Calculated properties

Calculations on iodoethane adsorbed on amorphous SiO2 surface with an OH density of 4.1 nm⁻² (surface cell area 1.45 nm²) with transition-state theory on ωB97M-V//r2SCAN+rVV10 (remark: not checked against measurements; one patch of a glass that a learned potential made; the slab has a lower form) yield an Arrhenius parameter E_a of molecular desorption at 250 °C of 0.64 eV, a log10(k_des/s⁻¹) for molecular desorption at 150 °C of 8.5, a log10(k_des/s⁻¹) for molecular desorption at 250 °C of 10.0, a log10(k_des/s⁻¹) for molecular desorption at 350 °C of 11.0 and a log10(k_des/s⁻¹) for molecular desorption at 450 °C of 11.7.